Task: estimate the r²SCAN+rVV10 result for the W(CO)6 + bare rutile SnO2(110) system (molecularly adsorbed at 0.78 per nm²).
Answer: net charge of the adsorbed species by Bader partitioning 0.04 e and vacuum level shift upon adsorption -1.06 eV

Task: estimate the rev-vdW-DF2 result for NH2* on CO-precovered Ir(111), 7.8 CO nm⁻² (in-plane cell area 1.03 nm²) (remark: the layer rearranges into a higher form than its reference, and a lower one may exist).
Answer: net charge of the adsorbed species by Bader analysis -0.19 e, ΔΦ_ads -0.27 eV and highest harmonic vibrational frequency of the adsorbate 3407 cm^-1

Task: estimate the r²SCAN+rVV10 result for HCOOH adsorbed on fluorinated rutile TiO2(110), with 5.2 terminal F and 5.2 bridging F per nm² (coverage 0.87 per nm², intact) (remark: the surface is metastable, as it has a lower form).
Answer: net charge of the adsorbed species by Bader partitioning 0.12 e and vacuum level shift upon adsorption -0.86 eV

Q: What does rev-vdW-DF2 give for SiH2Cl2 adsorbed on Si-terminated NiSi2(111) precovered with 15.6 Ni per nm² (1.15 nm² cell) (remark: an adsorbed state may be short-lived; it may split as it lands)?
A: The net charge of the adsorbed species by Bader analysis is -0.17 e, the ΔΦ_ads is 0.25 eV and the highest harmonic vibrational frequency of the adsorbate is 1754 cm^-1.

Q: What does rev-vdW-DF2 give for Zn(C2H5)2 adsorbed on Rh(111) precovered with 5.0 C2H5 per nm² (1.01 nm² cell) (remark: an adsorbed state may be short-lived; only a state on top of the layer, and a chemisorbed one may have been missed)?
A: The net charge of the adsorbed species by Bader analysis is 0.00 e, the ΔΦ_ads is 0.09 eV and the highest harmonic vibrational frequency of the adsorbate is 2991 cm^-1.

Q: What does rev-vdW-DF2 give for AlH(CH2CHCH2) adsorbed on the (10-11) facet of Ni2Al3 with Al as the terminating layer?
A: The net charge of the adsorbed species by Bader analysis is -1.56 e, the work function shift on adsorption at 1 adsorbate per 1.21 nm² is 0.17 eV and the highest harmonic vibrational frequency of the adsorbate is 3018 cm^-1.

Task: estimate the r²SCAN+rVV10 result for MeOH adsorbed on bare tetragonal SrTiO3(001), TiO2-ended (molecularly adsorbed at 0.83 per nm²) (remark: the real surface's reconstruction is left out).
Answer: net charge of the adsorbed species by Bader partitioning 0.05 e and vacuum level shift upon adsorption -0.49 eV

Q: What does rev-vdW-DF2 give for Hf(cyclo[CCHCHCHCH])(NH)Cl adsorbed on Hf/N-terminated HfN(100)?
A: The net charge of the adsorbed species by Bader analysis is -1.03 e, the work function shift on adsorption at 1 adsorbate per 1.03 nm² is 0.37 eV and the highest harmonic vibrational frequency of the adsorbate is 3431 cm^-1.